Simulation summary

| Formula | Space group | Theory | Result |
|---|---|---|---|
| L10 PdAu | - | DFT (r2SCAN) | density of electronic states at ε_F 0.48 per eV per atom |
| monoclinic NaTiVS4 | Cm | DFT (r2SCAN) | pressure derivative of the band gap -37.3 meV/GPa; calculated hydrostatic deformation potential of the gap (dE_g/dlnV) 1.50 eV; calculated direct band gap deformation potential ∂E_g,dir/∂ln V 1.26 eV; fractional change in magnetic moment per fractional change in volume 0.11; modulus of hydrostatic compression 40.2 GPa |
| monoclinic Sr3Ga2Sb4 | C2/c | r2SCAN+rVV10 | ratio of bulk modulus to shear modulus 1.78; speed of longitudinal sound waves 3.66 km/s; shear sound velocity 2.07 km/s; v_m 2.30 km/s; Debye temperature θ_D 215 K; κ_ph,min 0.43 W/(m K) |
| CePdSb2 | P4/nmm | DFT (r2SCAN) | intraband plasma frequency 2.79 eV; RMS Fermi velocity 3.20 ×10⁵ m/s; ρλ 23.9 ×10⁻¹⁶ Ω m²; ω_p,min 1.58 eV; max. plasma freq. 3.23 eV; product of resistivity and electron mean free path along the most favourable axis 18.4 ×10⁻¹⁶ Ω m² |